Simulation summary

Calculations on a C atom (bonded to 3 H and In; one of 3 alike) of intact adsorbed InMe3 on (OH + H)/AlN(10-10) (one Al-OH bond per top Al, one N-H bond per top N) (adsorbed at an areal density of 1.08/nm²) with HSE06 ΔSCF on r2SCAN+rVV10 geometries (remark: not checked against measurements; the surface is metastable, as it has a lower form) yield a C 1s BE shift relative to C coordinated to 3 H and one In in trimethylindium (TMI) vapor of -1.45 eV.
Calculations on a C atom (in a molecule with no bond to the surface; bonded to 3 H and N; one of 8 alike) of intact adsorbed Mo(NMe2)4 on silanol-terminated SiO2 (α-cristobalite, (101) face) with 4.9 single ≡Si–OH sites per nm² (adsorbed at an areal density of 0.61/nm²) with r2SCAN ΔSCF on r2SCAN+rVV10 geometries (remark: not checked against measurements) yield a shift in C 1s binding energy relative to C bonded to 3 H and N in the gas-phase Mo(NMe2)4 molecule of 0.09 eV, an initial-state part of the C 1s shift (relative to C bonded to 3 H and N in gaseous Mo(NMe2)4) of 0.58 eV and a final-state (screening) part of the C 1s shift (relative to C bonded to 3 H and N in gaseous Mo(NMe2)4) of -0.49 eV.
With PBEsol ΔSCF on r2SCAN+rVV10 geometries, we obtain for a C atom (bonded to H and 3 F) of intact adsorbed CHF3 on amorphous HfO2 with 6.7 F per nm² (coverage 0.84 per nm²) (remark: not checked against measurements; one small patch, and a learned potential made the glass; the surface is metastable, as it has a lower form; less sure, as electrons probably drifted into a level that the hole pulls down) a shift in carbon 1s binding energy from that of carbon bonded to H and 3 F in CHF3 vapour of -0.66 eV.
Calculations on a C atom (in C14H20HfO; bonded to 3 C, and to Mo of the surface) of reacted Hf(MeCp)2Me(OMe) (rearranged) on adsorbate-free Mo (110) facet (adsorbed at an areal density of 0.65/nm²) with RPBE ΔSCF on r2SCAN+rVV10 geometries (remark: not checked against measurements; other products may be lower) yield a core-level C 1s binding-energy shift (relative to C bonded to 3 C and Hf in gaseous Hf(MeCp)2Me(OMe), after adding the adsorbate-free surface's work function) of -1.49 eV.
Calculations on a C atom (bonded to 3 H and C; one of 9 alike) of intact adsorbed Ta(NtBu)(NEt2)3 on bare NiSi (010) substrate (Pnma axes, b < a, c) (adsorbed at an areal density of 0.44/nm²) with r2SCAN ΔSCF on r2SCAN+rVV10 geometries (remark: not checked against measurements; the thin slab distorts; the surface is metastable, as it has a lower form) yield a core-level C 1s binding-energy shift (relative to C bonded to 3 H and C in gaseous Ta(NtBu)(NEt2)3, a mean over 9 such atoms, after adding the adsorbate-free surface's work function) of 0.37 eV, an initial-state part of the C 1s shift (relative to C bonded to 3 H and C in gaseous Ta(NtBu)(NEt2)3, a mean over 9 such atoms, after adding the adsorbate-free surface's work function) of 1.40 eV and a final-state (screening) part of the C 1s shift (relative to C bonded to 3 H and C in gaseous Ta(NtBu)(NEt2)3, a mean over 9 such atoms, after adding the adsorbate-free surface's work function) of -1.03 eV.
With PBEsol ΔSCF on r2SCAN geometries, we obtain for a pair made of a missing silicon atom and an arsenic-for-silicon substitution in 4H-CSi [P63mc, #186] (4H polytype, charge -3, on the Si site with 4 C at 1.88 to 1.89 Å and the Si site with 4 C at 1.89 to 1.90 Å, atom: C with 2 Si at 1.79 Å and 1 As at 1.82 Å, 1.8 Å from the defect) (remark: such values missed their lab check) a C 1s binding energy shift with respect to the corresponding site in the pristine bulk of -1.98 eV and a C 1s XPS chemical shift vs. the mean of all carbon sites in the defect-free crystal of -2.00 eV.
Calculations on a C atom (in C5H7CuO2; bonded to O and 2 C, and to W of the surface) of the adsorbed product of the step Cu(acac)2 → Cu(acac)* + acac* on adsorbate-free W (110) facet (adsorbed at an areal density of 0.88/nm²) with r2SCAN ΔSCF on r2SCAN+rVV10 geometries (remark: not checked against measurements; the product may have lower forms) yield a shift in C 1s core ionisation energy (binding energy plus adsorbate-free surface work function) relative to carbon attached to 4 H in CH4 gas of -1.03 eV, a carbon 1s chemical shift (initial-state part, relative to carbon bonded to 4 H in CH4 vapour, after adding the work function of the surface without adsorbates) of 3.19 eV and a final-state (FS) term of the C 1s CLS (ref. C bound to 4 H in CH4 gas, adsorbate-free surface WF added) of -4.22 eV.
With r2SCAN ΔSCF on r2SCAN+rVV10 geometries, we obtain for a C atom (bonded to N and 3 C; one of 2 alike) of intact adsorbed Mo(NtBu)2(NMe2)2 on adsorbate-free Cu (111) facet (adsorbed at an areal density of 0.67/nm²) (remark: not checked against measurements) a core-level C 1s binding-energy shift (relative to C bonded to N and 3 C in gaseous Mo(NtBu)2(NMe2)2, after adding the adsorbate-free surface's work function) of 0.10 eV, an initial-state part of the C 1s shift (relative to C bonded to N and 3 C in gaseous Mo(NtBu)2(NMe2)2, after adding the adsorbate-free surface's work function) of 1.69 eV and a final-state (screening) part of the C 1s shift (relative to C bonded to N and 3 C in gaseous Mo(NtBu)2(NMe2)2, after adding the adsorbate-free surface's work function) of -1.59 eV.
With PBEsol ΔSCF on r2SCAN+rVV10 geometries, we obtain for a C atom (in C4H10Al; bonded to 3 H and C; one of 2 alike) of reacted AlEt3 (split into C4H10AlCl (with Cl from the slab, with no bond to the surface) and C2H5 (on Si)) on Si0.5Ge0.5(100)-(2×1):Cl with one Cl per dimer atom (adsorbed at an areal density of 0.82/nm²) (remark: not checked against measurements; one random arrangement of the alloy; other products may be lower) a carbon 1s core-electron binding energy shift (ΔCEBE) relative to the C site bonded to 3 H and one C in gaseous Al(C2H5)3 of -1.19 eV.
Calculations on a C atom (bonded to 3 H and B; C-B 1.61 Å) of intact adsorbed BMe3 on Al2O3(0001) (α phase, clean surface) (adsorbed at an areal density of 0.73/nm²) with r2SCAN ΔSCF on r2SCAN+rVV10 geometries (remark: not checked against measurements) yield a core-level C 1s binding-energy shift (relative to C bonded to 3 H and B in gaseous BMe3) of -0.67 eV, an initial-state part of the C 1s shift (relative to C bonded to 3 H and B in gaseous BMe3) of 0.64 eV and a final-state (screening) part of the C 1s shift (relative to C bonded to 3 H and B in gaseous BMe3) of -1.31 eV.
With PBEsol ΔSCF on r2SCAN+rVV10 geometries, we obtain for a C atom (bonded to 3 F and C) of intact adsorbed CF3COOH on hydroxylated monoclinic ZrO2(-111), with 4.5 bridging OH per nm² (coverage 0.75 per nm²) (remark: not checked against measurements; at best metastable, as a reacted form is lower; a bond of the surface opens) a ΔE_B(C 1s) relative to C coordinated by 3 F and one C in CF3COOH gas of -2.32 eV.
Calculations on a C atom (in C5MoO5; bonded to O and Mo, and to Pt of the surface; one of 3 alike) of reacted Mo(CO)6 (split into C5MoO5 (on Pt) and CO (on Pt)) on bare Pt(111) (coverage 0.94 per nm²) with RPBE ΔSCF on r2SCAN+rVV10 geometries (remark: not checked against measurements; other products may be lower) yield a C 1s core-level shift (work function of the adsorbate-free surface added) with respect to C bound to O and Mo in gaseous molybdenum hexacarbonyl of -2.32 eV.
With r2SCAN ΔSCF on r2SCAN+rVV10 geometries, we obtain for a C atom (bonded to H and 2 C; one of 4 alike) of intact adsorbed benzotriazole on pristine (101) facet of anatase TiO2 (adsorbed at an areal density of 0.86/nm²) (remark: not checked against measurements) a core-level C 1s binding-energy shift (relative to C bonded to H and 2 C in gaseous benzotriazole, a mean over 4 such atoms) of -0.16 eV, an initial-state part of the C 1s shift (relative to C bonded to H and 2 C in gaseous benzotriazole, a mean over 4 such atoms) of 0.77 eV and a final-state (screening) part of the C 1s shift (relative to C bonded to H and 2 C in gaseous benzotriazole, a mean over 4 such atoms) of -0.93 eV.
Calculations on a C atom (in C2H6In; bonded to 3 H and In; one of 2 alike) of reacted InMe3 (split into C2H7InO (with OH from the slab, with no bond to the surface) and CH3 (on Si)) on Si(111)–OH (one Si–OH bond on each surface Si) (adsorbed at an areal density of 0.87/nm²) with HSE06 ΔSCF on r2SCAN+rVV10 geometries (remark: not checked against measurements; an idealized termination; other products may be lower) yield a C 1s BE shift relative to C coordinated to 3 H and one In in trimethylindium (TMI) vapor of -0.34 eV.
Calculations on a C atom (in C8H20N2Si; bonded to 3 H and C; C-C 1.53 Å; one of 5 alike) of reacted SiH2(NHtBu)2 (split into C8H20N2Si (on O and Ru) and 2 × H (on Ru)) on O(2×2)/Ru(0001) surface with hcp-site O at 1/4 ML coverage (adsorbed at an areal density of 0.57/nm²) with RPBE ΔSCF on r2SCAN+rVV10 geometries (remark: not checked against measurements; other products may be lower) yield a core-level C 1s binding-energy shift (relative to C bonded to 3 H and C in gaseous SiH2(NHtBu)2, after adding the adsorbate-free surface's work function) of -0.50 eV.
With PBEsol ΔSCF on r2SCAN+rVV10 geometries, we obtain for a C atom (bonded to 2 H, C and S) of intact adsorbed EtSH on bare (111) surface of cubic bixbyite In2O3 (adsorbed at an areal density of 0.56/nm²) (remark: not checked against measurements; at best metastable, as a reacted form is lower) a core-level C 1s binding-energy shift relative to C bonded to 2 H, C and S in gaseous EtSH of -0.39 eV.